Computed values

DFT-LDA gives CaGa₂Sb₂O₇ [#155] a formation energy from the elements of -2.14 eV atom⁻¹. GGA-PBEsol gives KAsTe₂ [#160] a formation energy from the elements of -0.40 eV atom⁻¹. r²SCAN predicts that Cs₂RbCl₃ [#164] has a formation energy from the elements of -2.22 eV atom⁻¹. PET-MAD-S 1.6 (machine-learned potential) gives TiVPd₂Si₄ [#123] a formation energy from the elements of -0.42 eV atom⁻¹. HSE predicts that AlPO₄ [#13] has a formation energy from the elements of -2.44 eV atom⁻¹. Experimentally, AlPO4 (phase not stated) has a formation enthalpy of -1733.8 kJ/mol (single crystal, 298 K). r²SCAN predicts that Sc₂Te₃ [#167] has a formation energy from the elements of -1.42 eV atom⁻¹. DFT-LDA predicts that Si₅C₃Ge₂ [#119] (remark: doubtful: it includes the strain energy of another functional's geometry) has a formation energy from the elements of 0.18 eV atom⁻¹. MACE-MPA-0+D3(BJ) (machine-learned potential) gives NaAgAl₂S₄ [#82] a formation energy from the elements of -1.06 eV atom⁻¹. DFT-LDA predicts that ScAlO₃ [#26] has a formation energy from the elements of -3.57 eV atom⁻¹. r²SCAN predicts that Ti₂PtCuAl₂ [#187] has a formation energy from the elements of -0.64 eV atom⁻¹. r²SCAN predicts that Ir₄P₄TeSe₃ [#146] has a formation energy from the elements of -0.68 eV atom⁻¹. GGA-PBEsol gives CuInO₂ [#33] a formation energy from the elements of -0.92 eV atom⁻¹.